At the DFT-PBEsol level, orthorhombic barium trisulfide(010) surface (Aea2, #41) (8.6 Å film) shows an E_vac − E_CBM of 3.3 eV.
According to DFT-r2SCAN, tetragonal rubidium calcium chloride(100) surface (P4/mbm, #127) (11.1 Å film) has an E_vac − E_CBM of 1.8 eV.
According to vdW-DF3-opt2, a two-dimensional (2D) nanosheet of trigonal TiSnPtSe6 (P312, #149) (4 layers) has an E_vac − E_CBM of 5.6 eV.
According to DFT (LDA), trigonal RbGaPH(11-20) surface (P3m1, #156) (3.9 Å film) has an E_vac − E_CBM of 1.4 eV.